Calculated properties

With LDA on r2SCAN+rVV10 geometries, we obtain for a free-standing (100) film of 6 cation layers cut from monoclinic (P21/c) HfO2 (with 2 × (O replaced by NH) on each face per 27 Å² cell) (remark: not checked against measurements; sensitive to the arrangement of H) a magnitude of the difference between its faces' vacuum levels of 0.00 eV.